Task: estimate the r2SCAN+rVV10 result for a perovskite CaTiO3/CaZrO3 (111) superlattice (period: 1 + 1 cation planes, stress: zero, space group: P21/c) (remark: not checked against measurements).
Answer: mean bond length of Ca 2.450 Å, shortest bond of Ca 2.323 Å, effective coordination number of Ca 6.9, largest displacement of Ca from its ideal site 0.29 Å, mean bond length of Zr 2.086 Å and shortest bond of Zr 2.084 Å